1. amorphous TeO2, Mo on Te's site, mean over sites: DFT-HSE06 (remark: this method failed its lab check; a learned potential made the glass) defect U_eff, charge state +1 0.17 eV, defect U_eff, charge state 0 0.56 eV
2. amorphous O₀.₆₂₅Al₀.₂₅Hf₀.₁₂₅, Si(O) defect, mean over sites: DFT-HSE06 (remark: this method failed its lab check; a learned potential made the glass) defect U_eff, charge state +1 -0.50 eV, defect U_eff, charge state 0 0.88 eV, defect U_eff, charge state -1 -0.37 eV
3. amorphous O₀.₆₆₆₇Si₀.₃₃₃₃, Feᵢ defect, mean over sites: DFT-HSE06 (remark: this method failed its lab check; a learned potential made the glass; HSE06 spreads holes too much in silica) defect U_eff, charge state +1 1.51 eV
4. amorphous Hf2Si2O5N2, C on N's site, mean over sites: DFT-HSE06 (remark: this method failed its lab check in oxides; a learned potential made the glass) defect U_eff, charge state +1 0.17 eV, defect U_eff, charge state 0 0.19 eV